Calculated properties

In2ClI in Amm2, no. 38 by r2SCAN+rVV10 => calculated smallest valence-to-conduction band gap at the same k-point 1.476 eV